{"formula": "OH-terminated amorphous HfO₂ (6.7 OH nm⁻²)", "case": "trimethylgallium adsorbed on a full inhibitor layer of aniline (bound by aniline + OH* → C6H6N* + H2O; 4.2 per nm²), supercell area of 1.19 nm²", "xc": "r2SCAN+rVV10", "remark": "one patch of a glass that a learned potential made", "shortest Ga–C distance between the molecule and an inhibitor (Ga in the molecule, C in the inhibitor) [Å]": 2.81, "elevation of the precursor's Ga above the highest non-hydrogen atom of the undisturbed layer [Å]": -0.2, "adsorbate net charge from Bader analysis [e]": -0.04}
{"formula": "OH-terminated amorphous Al₂O₃ (7.2 OH nm⁻²)", "case": "GaCl3 adsorbed on a full inhibitor layer of aniline (bound by aniline + OH* → C6H6N* + H2O; 4.5 per nm²), less one molecule per cell,, supercell area of 1.11 nm²", "xc": "r2SCAN+rVV10", "remark": "it binds more strongly between the inhibitors; one patch of a glass that a learned potential made; the slab has a lower form", "shortest Ga–C distance between the molecule and an inhibitor (Ga in the molecule, C in the inhibitor) [Å]": 2.21, "elevation of the precursor's Ga above the highest non-hydrogen atom of the undisturbed layer [Å]": -0.5, "adsorbate net charge from Bader analysis [e]": -0.26}